Simulation summary

formula & system & method & remark & result \\
\hline
InGaZnO$_{4}$ in the amorphous phase & O atom (neighbours Zn at 1.97 Å (which has 4 O), Zn at 2.05 Å (4 O), Zn at 2.06 Å (5 O), In at 2.09 Å (5 O)), defect-free quenched configuration #1, spectral broadening 1 eV, measured ZnO peak used as the energy calibration standard & LAK with a full core hole on r2SCAN geometries & not checked against measurements; a learned potential made the glass & oxygen K-edge photoabsorption cross section at peak 1 of 4 1.23 Mb; cross section at the 2nd of 4 maxima in the O K-edge NEXAFS 0.85 Mb; O K-edge XANES peak cross-section (peak 3 of 4) 0.40 Mb; σ$_{peak}$ (O K-edge, peak 4 of 4) 0.41 Mb \\
an NbOI2-type monolayer of NbOCl2 & at +4% strain along the metal-oxygen chain axis with the other axis held, uniform polarization reversal at fixed lattice & r2SCAN+rVV10 & not checked against measurements & switching barrier 185.75 meV per 8-atom cell \\